First-principles data

When WMoRu4Rh2 [Amm2, no. 38] (on the lattice of WMoRu4Ag2) is calculated with PBEsol, the density of states within about 0.2 eV of the Fermi level is 0.672 states/eV per atom. When MgZn3Zr4Rh4 [I4mm, no. 107] (-2.4% uniaxial strain along [001], other dimensions held) is calculated with PBEsol, the calculated band gap is 0.00 eV. When BaPbF4 [P4/mmm] is calculated with PBEsol, the elastic Debye temperature is 249.2 K. We ran r2SCAN on CsYLuF7 [Amm2, no. 38] (remark: without LO-TO splitting) and found that its highest zone-center phonon is 497 cm-1. When SnSi4Ge2C3 [Cm] is calculated with PET-MAD-S 1.6 (machine-learned potential), the shear modulus (Hill average) is 84.36 GPa, the Young's modulus (Hill average) is 208.0 GPa, the highest zone-centre vibration of the computed cell is 757.1 cm⁻¹, the energy of mixing from SnSi4Ge5 and SnSi4C5 in the Imm2 structure is 315.2 meV/atom, the Poisson's ratio (Hill average) is 0.233 and the Vickers hardness (empirical estimate) is 12.74 GPa. We ran optPBE-vdW on Y3RuNi2 [P4/mmm] and found that its density of states within about 0.2 eV of the Fermi level is 0.559 states/eV per atom. When V2CuS4 [Imm2, no. 44] (at 20 GPa) is calculated with HSEsol, the density of states within about 0.2 eV of the Fermi level is 0.432 states/eV per atom. We ran MACE-MPA-0 (machine-learned potential) on Li2Cu [P4/mmm, no. 123] (remark: without LO-TO splitting) and found that its highest zone-center phonon is 341 cm-1. When Nb2CrMn [Fm-3m, no. 225] (+2% uniaxial strain along [001]) is calculated with LDA, the density of states within about 0.2 eV of the Fermi level is 0.796 states/eV per atom, the mean Fermi velocity is 4.015 10⁵ m/s, the energy relative to the unstrained cell is 6.101 meV/atom and the uniaxial stress, positive in tension is 7.093 GPa. When Ta2O5 [C2/m, no. 12] (+1% biaxial strain in the (100) plane) is calculated with r2SCAN, the energy relative to the unstrained cell is 1.639 meV/atom and the mean in-plane stress, positive in tension is 1.488 GPa. When Hf3ZrC2N2 [Cmmm] is calculated with r2SCAN, the resistivity at 300 K is 13.7 μΩ cm. We ran rSCAN on CsRbLi4As2 [Pmm2, no. 25] and found that its electron effective mass is 0.25 m_e. We ran PBEsol on AlP [I4mm, no. 107] and found that its elastic Debye temperature is 490.7 K. As measured, AlP (F-43m) has a Debye temperature of 687 K (300 K). We ran HSE06 on TiRuFeGe [F-43m, no. 216] (+3% uniaxial strain along [001]) and found that its density is 8.883 g/cm³, its mean distance to the nearest neighbour is 2.564 Å, its shortest distance from Ge to its first shell of neighbours is 2.564 Å, its longest distance from Ge to its first shell of neighbours is 2.564 Å and its mean transverse strain is -0.747 %. When InAl2PSb2 [Imm2, no. 44] is calculated with r²SCAN+SOC, the volume is 27.9 Å³/atom. We ran PBEsol on Cu2NbAs2 [P-3m1, no. 164] and found that its bulk modulus is 138 GPa. When AlSnSe2 [I4/mcm] is calculated with TM, the formation energy is -0.59 eV/atom. We ran BEEF-vdW on In3Sn [Pm-3m, no. 221] and found that its mean Fermi velocity is 9.971 10⁵ m/s. We ran r2SCAN on Li2MgGeTe4 [I-4, no. 82] (+2% biaxial strain in the (001) plane) (remark: without LO-TO splitting) and found that its highest zone-center phonon is 323 cm-1. We ran AM05 on Sr2CdO3 [I4/mmm, no. 139] (at 4 GPa) and found that its calculated band gap is 1.59 eV. When Ca2SSe [R-3m] (-1.5% biaxial strain in the (0001) plane) is calculated with r2SCAN, the volume is 24.2 Å³/atom. When In5P2Sb3 [I-4m2] is calculated with HSE06, the calculated band gap is 0.34 eV. We ran r2SCAN on TiTaVRh [F-43m, no. 216] and found that its volume is 15.1 Å³/atom. We ran LDA on MoW3N4 [Amm2, no. 38] (remark: doubtful: it includes the strain energy of another functional's geometry) and found that its formation energy is -0.59 eV/atom.